Simulation summary

When La2YRh4Ga3 [No. 115] is calculated with r²SCAN, the CIE 1976 lightness is 77, the CIELAB a* is -2, the CIE b* is 2 and the CIELAB chroma C* is 2.

We ran r2SCAN+rVV10 on Rb2TaSBr5 [No. 107] and found that its m_h* (ab plane) is 2.4 m_e and its hole effective mass along the c axis is 0.89 m_e.

When Sr3TiVO7 [No. 107] is calculated with r2SCAN+U, the highest spin moment in any atom-centred sphere is 0.76 μ_B.

We ran r²SCAN on VWCr3 [No. 63] and found that its modulus of the V atomic spin moment with SO coupling is 1.21 μ_B and its modulus of the W atomic spin moment with SO coupling is 0.46 μ_B.